Within DFT (PBEsol), the (010) surface of Ag<sub>2</sub>In<sub>5</sub>Sn (Cm) (4.8 Å thick film) is found to have a mean distance to the nearest neighbour of 2.906 Å, a distance between the film's outermost nuclei of 3.431 Å and a shortest distance between two atoms of 2.748 Å.
Within r2SCAN meta-GGA, the (001) surface of layered perovskite Sr2RuO4 (I4/mmm) (6.3 Å film) is found to have a mean distance to the nearest neighbour of 2.181 Å, a distance between the film's outermost nuclei of 4.133 Å and a shortest distance between two atoms of 1.926 Å.
The (11-20) surface of Co3Cu (R-3m) (6.1 Å film) was studied in r2SCAN meta-GGA, where its mean distance to the nearest neighbour equals 2.372 Å, its distance between the film's outermost nuclei equals 4.895 Å and its shortest distance between two atoms equals 2.321 Å.
Within r2SCAN meta-GGA, the (11-20) surface of Au<sub>2</sub>AgZn (R-3m) (5.8 Å thick film) is found to have a mean distance to the nearest neighbour of 2.634 Å, a distance between the film's outermost nuclei of 4.324 Å and a shortest distance between two atoms of 2.564 Å.
Within r2SCAN meta-GGA, the (100) surface of In<sub>5</sub>N<sub>2</sub>PAs<sub>2</sub> (Imm2) (3.9 Å thick film) is found to have a mean distance to the nearest neighbour of 2.263 Å, a distance between the film's outermost nuclei of 3.675 Å and a shortest distance between two atoms of 2.069 Å.
The (110) surface of Ti<sub>3</sub>WRu<sub>2</sub> (P4/mmm) (8.7 Å thick film) was studied in r2SCAN meta-GGA, where its mean distance to the nearest neighbour equals 2.603 Å, its distance between the film's outermost nuclei equals 6.514 Å and its shortest distance between two atoms equals 2.531 Å.
Within r2SCAN meta-GGA, the (010) surface of Ge<sub>9</sub>C (Cm) (5.8 Å thick film) is found to have a mean distance to the nearest neighbour of 2.270 Å, a distance between the film's outermost nuclei of 4.825 Å and a shortest distance between two atoms of 1.878 Å.
The (010) surface of YCuSTe (P21/c) (11.0 Å film) was studied in HSE06 hybrid DFT, where its mean distance to the nearest neighbour equals 2.452 Å, its distance between the film's outermost nuclei equals 10.53 Å and its shortest distance between two atoms equals 2.271 Å.
Within DFT (PBEsol), the (001) surface of CaCuBi (P4/nmm) (13.8 Å film) is found to have a mean distance to the nearest neighbour of 2.858 Å, a distance between the film's outermost nuclei of 10.73 Å and a shortest distance between two atoms of 2.783 Å.
The (100) surface of TiRh<sub>5</sub> (Cmmm) (5.7 Å thick film) was studied in r2SCAN meta-GGA, where its mean distance to the nearest neighbour equals 2.611 Å, its distance between the film's outermost nuclei equals 3.714 Å and its shortest distance between two atoms equals 2.555 Å.
Within r2SCAN meta-GGA, the (100) surface of Nb<sub>2</sub>MoGa<sub>2</sub> (P4/mbm) (13.5 Å thick film) is found to have a mean distance to the nearest neighbour of 2.581 Å, a distance between the film's outermost nuclei of 12.56 Å and a shortest distance between two atoms of 2.466 Å.
Within DFT (PBEsol), a (010) film of Ti3Ir2NiIn2Al (about 13 Å thick (on the ordered crystal's own axes), with Mg for the outermost In) is found to have a mean distance to the nearest neighbour of 2.522 Å, a height between the outermost atoms of 10.73 Å and a distance from a replaced site to the nearest atom of the rest of the film of 2.656 Å.
Within DFT (PBEsol), a (100) film of LaCoPO (thickness ≈ 10 Å, Nd substituted for the outermost La) is found to have a mean distance to the nearest neighbour of 2.188 Å, a height between the outermost atoms of 8.094 Å and a distance from a replaced site to the nearest atom of the rest of the film of 2.213 Å.
The (001) surface of CaPdIn2 (Cmcm) (15.5 Å film) was studied in r2SCAN meta-GGA, where its mean distance to the nearest neighbour equals 2.808 Å, its distance between the film's outermost nuclei equals 14.65 Å and its shortest distance between two atoms equals 2.740 Å.
Within r2SCAN meta-GGA, the (11-20) surface of AgInSe2 (R-3m) (9.9 Å film) is found to have a mean distance to the nearest neighbour of 2.659 Å, a distance between the film's outermost nuclei of 8.122 Å and a shortest distance between two atoms of 2.606 Å.
Within HSE06 hybrid DFT, the (11-20) surface of TlCdCrCl<sub>6</sub> (P312) (9.7 Å thick film) is found to have a mean distance to the nearest neighbour of 2.423 Å, a distance between the film's outermost nuclei of 9.720 Å and a shortest distance between two atoms of 2.245 Å.
The (100) surface of Nd<sub>2</sub>Ni<sub>2</sub>Al (Immm) (4.1 Å thick film) was studied in DFT (PBEsol), where its mean distance to the nearest neighbour equals 2.516 Å and its distance between the film's outermost nuclei equals 2.735 Å.
Within r2SCAN meta-GGA, the (001) surface of CoGe (Pnma) (6.0 Å thick film) is found to have a mean distance to the nearest neighbour of 2.313 Å, a distance between the film's outermost nuclei of 5.136 Å and a shortest distance between two atoms of 2.301 Å.
Within r2SCAN meta-GGA, the (100) surface of Fe<sub>4</sub>CoPt<sub>3</sub> (I4/mmm) (9.4 Å thick film) is found to have a mean distance to the nearest neighbour of 2.554 Å, a distance between the film's outermost nuclei of 8.017 Å and a shortest distance between two atoms of 2.473 Å.
Within r2SCAN meta-GGA, the (100) surface of MgSc<sub>2</sub>Pt<sub>2</sub> (P4/mbm) (3.7 Å thick film) is found to have a mean distance to the nearest neighbour of 2.569 Å, a distance between the film's outermost nuclei of 2.522 Å and a shortest distance between two atoms of 2.547 Å.
The (100) surface of TiPdAu<sub>2</sub> (Pmmn) (4.7 Å thick film) was studied in r2SCAN meta-GGA, where its mean distance to the nearest neighbour equals 2.596 Å, its distance between the film's outermost nuclei equals 2.677 Å and its shortest distance between two atoms equals 2.460 Å.
Within HSE06 hybrid DFT, the (010) surface of ordered CdS<sub>0.2</sub>Se<sub>0.2</sub>Te<sub>0.6</sub> (Cm) (6.7 Å thick film) is found to have a mean distance to the nearest neighbour of 2.645 Å, a distance between the film's outermost nuclei of 5.095 Å and a shortest distance between two atoms of 2.477 Å.
Within r2SCAN+rVV10, a sheet of SnBiSe (P3m1) (1-layer) is found to have a mean distance to the nearest neighbour of 2.845 Å, a height between the outermost atoms of 9.921 Å and a lattice constant a of 4.160 Å.
Within r2SCAN meta-GGA, the (11-20) surface of LaRhP (P6<sub>3</sub>/mmc) (6.1 Å thick film) is found to have a mean distance to the nearest neighbour of 2.545 Å, a distance between the film's outermost nuclei of 4.137 Å and a shortest distance between two atoms of 2.220 Å.